crystal; symmetry; system; functional; remark; result
Fe; -; (001) film, about 9 Å thick; DFT (PBE); -; calculated electronic band gap 0.00 eV
GeSSe; P3m1, #156; two-dimensional crystal, 2-layer-thick film; DFT-LDA; doubtful; work function Φ 5.60 eV